Calculated properties

r2SCAN meta-GGA gives interstitial hydrogen (Hᵢ) in Y₆Cu₂₃ (Fm3̄m) an E_bind (single H interstitial) of 0.87 eV, a volume occupied by a single inserted H atom of -2.1 Å3 and a H-induced change in net cell magnetic moment (one atom added) of 0.00 Bohr magnetons.
r²SCAN+rVV10 predicts that PtSeS (P3m1) has a density ρ of 8.55 g/cm^3, a ΔE vs. competing phases of 11 meV per atom and a cohesive energy (E_coh) of 4.40 eV/atom.
rev-vdW-DF2 predicts that CaAl₂S₄ (R3̄m) has a magnetic moment of 0.00 μB/atom.
r²SCAN+rVV10 gives SrIn₂S₄ (I422) a density ρ of 4.12 g/cm^3 and a cohesive energy (E_coh) of 4.03 eV/atom.
r2SCAN meta-GGA gives Zr₄Pt₅Sn₄ (P4̄3m) an average volume per atom of 20.8 A^3/atom.
DFT-LDA predicts that Ir₃Sn₇ (Im3̄m) has a density ρ of 11.56 g/cm^3, a ΔE vs. competing phases of -15 meV per atom and a DOS at the Fermi level of 0.12 per eV per atom.
r²SCAN+U+rVV10 gives Ba4Fe6O12Se (I-43m) a site magnetic moment (max.) of 3.67 Bohr magnetons, a μ_0M_s of 0.00 T and an energy of the lowest non-ferromagnetic order relative to the ferromagnetic state of -338 meV per magnetic atom.
r²SCAN+rVV10 predicts that Zr5Te6 (P-3m1) has a magnetic moment of 0.00 μB/atom.
r²SCANh gives Mg₆Ge₉N₁₆ (P1) a magnetic moment of 0.00 μB/atom.
r²SCAN+rVV10 predicts that LiGeSi₃As₄ (Pbam) has a density ρ of 3.76 g/cm^3, a ΔE vs. competing phases of 26 meV per atom and a cohesive energy (E_coh) of 3.79 eV/atom.
r²SCAN+rVV10 predicts that RbNaIn₂F₆ (Pc) has a self-trapping energy for holes of 1.55 eV and a depth of the in-gap state of the self-trapped hole of 3.23 eV.
HSE06 hybrid DFT predicts that Mg₂SnSiP₄ (I4̄) has a computed electronic band gap of 2.32 eV.
r²SCAN+rVV10 gives a (101̄2)-oriented surface of Y₅Ge₃ (P6₃/mcm) a surface formation energy of 1.32 J/m².
r2SCAN meta-GGA gives CeTbSe₃ (Fddd) (remark: 4f moments left out; the magnetic order is undecided) a magnetic moment of 0.00 μB/atom.
r2SCAN meta-GGA predicts that a (001)-oriented surface of Na₁₈LiMg₁₇RhBi₁₇ (Pm) has a r2SCAN molecular adsorption energy of CH₄ of -0.12 eV.
r2SCAN meta-GGA predicts that Mg2WPt9 (P4/mmm) has a shear elastic modulus of 100 GPa and a Young's modulus of 263 GPa.